The reaction SbH3(g) → SbH2* + H* (dissociative adsorption) at the two atoms of one dimer (bare Si and bare Si) on clean Si(001)-2×1 (2.36 nm² cell) was studied in HSE06-D3(BJ)//r2SCAN+rVV10 (remark: not checked against measurements), where its ΔE_ads before reaction (negative if bound) equals -1.21 eV and its energy of the product relative to the separated reactants equals -2.80 eV.
The reaction O-H* + SiMe3(NHSiMe3) → O-SiMe2(NHSiMe3)* + CH4 (first ligand exchange) on (101) surface of α-cristobalite SiO2 with 4.9 Q³ silanols per nm² (calculated in a cell of 1.63 square nanometers) was studied in HSE06-D3(BJ)//r2SCAN+rVV10 with a ωB97M-V cluster correction (remark: not checked against measurements), where its pre-reaction adsorption energy (negative = energetically favorable) equals -1.02 eV, its reaction energy with reactants and products at infinite separation equals -2.23 eV, its energy of reaction with all products still adsorbed, relative to the isolated reactants equals -2.45 eV and its desorption energy of the gas-phase product equals 0.22 eV.
Within r2SCAN+rVV10, the reaction SiH3CH3(g) → SiH2CH3* + H* (dissociative adsorption) at neighbouring atoms of two dimers in one row (bare Ge and bare Ge) on clean Si(001)-2×1 (2.36 nm² cell) (remark: not checked against measurements) is found to have a ΔE_ads before reaction (negative if bound) of -0.49 eV.